Simulation summary

* monoclinic Cd2Zn3S5 (No. 8): PBEsol lattice constant a 6.761 Å, b lattice parameter 3.904 Å, cell length c 16.34 Å
* GeS (R3m), (11-20) surface, 7.5 Å film: PBEsol surface energy σ 0.28 J/m2